Calculated properties

- TaV2W2Si10 (I4/mmm): r2SCAN meta-GGA plasma frequency ω_p 3.47 eV, r.m.s. Fermi speed 4.97 ×10⁵ m/s, bulk resistivity × electron mean free path 21.3 ×10⁻¹⁶ Ω m², ħω_p,min 1.77 eV, maximum Drude plasma frequency 4.07 eV, resistivity–mean free path product along the best axis 15.9 ×10⁻¹⁶ Ω m²
- In4Mg7Sr3 (C2/m, no. 12): r2SCAN meta-GGA average net Bader charge per Sr atom 1.31 e, average net Bader charge per Mg atom 1.01 e, average net Bader charge per In atom -2.74 e
- Bi2Mo2O13Te2 (P-1, no. 2): r2SCAN meta-GGA theoretical E_g 3.0 eV
- ZnRh5S8 (F-43m): r2SCAN meta-GGA electron DOS mass m_de 0.98 m0, effective conduction band density of states (300 K) 2.4e+19 cm⁻³, gap to the next-higher conduction band in the same spin channel 0.08 eV, separation between the spin-up and spin-down conduction band minima 0.74 eV, hole eff. mass 3.0 m0, hole density-of-states effective mass 8.3 m0
- Sc12C5S (C2/m, no. 12): r2SCAN meta-GGA magnetization M 0.0 Bohr magnetons per atom
- Sc2Ni2Pd (P4/mbm): r2SCAN meta-GGA minimum Ni–Ni interatomic distance 2.33 Å, shortest Sc–Ni distance 2.55 Å, shortest Ni–Pd distance 2.71 Å
- PaPb2K3Te6 (C2/m, no. 12): r²SCAN+rVV10 formation energy -1.0 eV per atom
- MnO2 (R-3m, no. 166): r²SCAN+U+rVV10 electron DOS mass m_de 2.4 m0, effective conduction band density of states (300 K) 9.5e+19 cm⁻³, gap to the next-higher conduction band in the same spin channel 1.02 eV, separation between the spin-up and spin-down conduction band minima 0.54 eV, hole eff. mass 2.7 m0, hole density-of-states effective mass 7.1 m0
- Ra2NiSb2 (C2/m): r²SCAN+rVV10 free-carrier plasma energy without interband screening 1.87 eV, minimum unscreened plasma energy over polarizations 0.71 eV, lowest bulk plasmon energy 10.51 eV, absorptance averaged over the solar spectrum in the opaque limit 61 %, visible light transmittance of a 10 nm film 45 %, width of the energy range where the principal components of Re ε differ in sign 0.32 eV
- Ti4CuZnN2 (P-6m2): r2SCAN meta-GGA mean atoms-in-molecules (AIM) basin volume for Ti 9.9 Å³, mean atoms-in-molecules (AIM) basin volume for Cu 19.3 Å³, mean atoms-in-molecules (AIM) basin volume for Zn 20.3 Å³, mean atoms-in-molecules (AIM) basin volume for N 11.1 Å³
- Al5AgTe8 (C2, no. 5): r²SCAN+rVV10 stiffness matrix element C44 26.6 GPa, stiffness matrix element C55 12.9 GPa, stiffness matrix element C66 27.7 GPa, stiffness matrix element C15 0.4 GPa, stiffness matrix element C25 0.2 GPa, stiffness matrix element C35 -0.1 GPa
- In2Te3 (C2/m, no. 12): r²SCAN+rVV10 stiffness matrix element C44 9.8 GPa, stiffness matrix element C55 23.1 GPa, stiffness matrix element C66 14.2 GPa, stiffness matrix element C15 -1.9 GPa, stiffness matrix element C25 0.7 GPa, stiffness matrix element C35 1.3 GPa
- Th2YCs3Se6 (C2/m, no. 12): r²SCAN+rVV10 yttrium electric field gradient (V_zz) 0.38 ×10²¹ V/m², EFG asymmetry (Y) 0.12, thorium electric field gradient (V_zz) 6.25 ×10²¹ V/m², EFG asymmetry (Th) 0.00, modulus of the thorium nuclear quadrupole coupling e²Qq/h 470 MHz, position of the highest-frequency peak in the thorium NQR spectrum 141 MHz
- Fe5WHf2B2 (P4/mbm, no. 127): r2SCAN meta-GGA worst-axis ρ_0λ 112 ×10⁻¹⁶ Ω m²
- Tl2GeBrCl3 (I4mm, no. 107): r²SCAN+rVV10 formation energy -1.0 eV per atom
- NiB2O4 (I-42d, no. 122): HSE06 hybrid DFT theoretical E_g (direct) 3.32 eV
- Y5Sb4S (I4/m, no. 87), recoil-free γ-ray resonance absorption by antimony-121: r²SCAN+rVV10 Sb isomer shift δ (vs. InSb) 1.56 mm/s, Sb quadrupole coupling constant 0.31 mm/s, antimony electric field gradient (V_zz) -0.71 ×10²¹ V/m², EFG asymmetry (Sb) 0.09
- Ag2PtPd (R3m, no. 160): r2SCAN meta-GGA DOS at the Fermi level (SOC included) 0.44 per eV per atom
- Zn3Au2Pd4 (C2/m, no. 12): r2SCAN meta-GGA Pd 4d electron count per atom (filled states) 9.5, palladium 4d band centre (filled states only, Fermi level at zero) -2.65 eV, Au 5d electron count per atom (filled states) 9.8, gold 5d band centre (filled states only, Fermi level at zero) -4.76 eV, Zn 3d electron count per atom (filled states) 10, zinc 3d band centre (filled states only, Fermi level at zero) -7.34 eV
- FeNi2Cu (P4/mmm): r2SCAN meta-GGA iron electric field gradient (V_zz) 1.79 ×10²¹ V/m², EFG asymmetry (Fe) 0.00, nickel electric field gradient (V_zz) 1.09 ×10²¹ V/m², EFG asymmetry (Ni) 0.00, modulus of the nickel nuclear quadrupole coupling e²Qq/h 4.26 MHz, position of the highest-frequency peak in the nickel NQR spectrum 2.13 MHz
- CrPt3O8 (P63mc, no. 186): r2SCAN meta-GGA theoretical band gap E_g of the nonmetallic spin channel 2.09 eV
- Al2GeO4(OH)2 (C2/c): r2SCAN meta-GGA Pugh's ratio B/G 1.62, longitudinal acoustic velocity 7.86 km s⁻¹, transverse speed of sound 4.57 km s⁻¹, Debye-averaged speed of sound 5.07 km s⁻¹, Debye temp. 729 K, minimal lattice thermal conductivity (k_min) 2.2 W/(m K)
- IOF3 (P212121, no. 19): HSE06 hybrid DFT theoretical E_g 4.8 eV
- TiFe2Si (P4/mmm, no. 123): r2SCAN meta-GGA N(E_F) 0.055 per eV per atom
- GaIrRhSc (Pmmm, no. 47): r2SCAN meta-GGA stiffness matrix element C44 124 GPa, stiffness matrix element C55 94.9 GPa, stiffness matrix element C66 82.2 GPa
- PtAu2Zn3 (P4/mmm): r2SCAN meta-GGA PDOS(E_F) of platinum 5d orbitals per eV per atom of Pt 0.35, PDOS(E_F) of gold 5d orbitals per eV per atom of Au 0.075, PDOS(E_F) of zinc 3d orbitals per eV per atom of Zn 0.006
- PdY7Se5 (Cmcm, no. 63): r²SCAN+rVV10 plasma frequency ω_p 2.52 eV, r.m.s. Fermi speed 3.71 ×10⁵ m/s, bulk resistivity × electron mean free path 31.0 ×10⁻¹⁶ Ω m², ħω_p,min 1.84 eV, maximum Drude plasma frequency 3.08 eV, resistivity–mean free path product along the best axis 21.5 ×10⁻¹⁶ Ω m²
- Bi3Y6Sb2Te (C2/m, no. 12): r²SCAN+rVV10 shortest Y–Sb distance 3.07 Å, shortest Y–Bi distance 3.09 Å, shortest Y–Te distance 3.14 Å
- MoY6Sb2 (P-62m, no. 189): r²SCAN+rVV10 PDOS(E_F) of yttrium 4d orbitals per eV per atom of Y 0.58, PDOS(E_F) of molybdenum 4d orbitals per eV per atom of Mo 0.27, PDOS(E_F) of antimony 5s orbitals per eV per atom of Sb 0.011, PDOS(E_F) of antimony 5p orbitals per eV per atom of Sb 0.083
- KLi2CeCl6 (R3): r²SCAN+U theoretical E_g 2.1 eV
- In3Pd4CaBa2 (P-4m2, no. 115): r2SCAN meta-GGA mean atoms-in-molecules (AIM) basin volume for Ba 28.0 Å³, mean atoms-in-molecules (AIM) basin volume for Ca 14.9 Å³, mean atoms-in-molecules (AIM) basin volume for Pd 27.8 Å³, mean atoms-in-molecules (AIM) basin volume for In 24.7 Å³
- In3Mg6Sr2 (P-62m, no. 189): r2SCAN meta-GGA free-carrier plasma energy without interband screening 3.67 eV, minimum unscreened plasma energy over polarizations 2.92 eV, lowest bulk plasmon energy 10.38 eV, LSPR quality factor −ε′/ε″ (λ = 633 nm) 0.48, absorptance averaged over the solar spectrum in the opaque limit 34 %, visible light transmittance of a 10 nm film 29 %